r2SCAN run on Sr3Al2Si3O12 (#230), (110) facet finished: surface energy = 1.4 J/m2
r2SCAN run on SrCo2Al9 (#191), (10-11) facet, non-spin-polarized finished: work function = 3.7 eV
r2SCAN+rVV10 run on U5Mo (#183) finished: volume = 19 Å³/atom
r2SCAN run on Lu6TcO12 (#148) finished: volume = 13 Å³/atom